DFT results

Within vdW-DF2, the (11-20) surface of ScAgSn (space group P-6m2) (9.3 Å film) is found to have a calculated energy gap of 0.00 eV.
Within HSE06, magnesium yttrium arsenide (Mg₂YAs₂) (space group P-3m1) is found to have a calculated energy gap of 0.00 eV.